Calculated properties

At the r²SCAN on r²SCAN+rVV10 geometries level, a surface Cu atom (bonded to 9 Cu, and to Sb of the adsorbate; level with the adsorbate-free surface's top heavy atom; one of 2 alike) beside intact adsorbed Sb(NMe2)3 on Cu(111) (clean surface) (coverage 1.14 per nm²) shows a Q_Bader of Cu (ground state) of -0.04 e, a q_Bader(Cu) with the core hole (hole charge included) of 0.46 e and a spread of initial-state Cu 2p3/2 binding-energy shifts over like sites (maximum minus minimum) of 0.29 eV.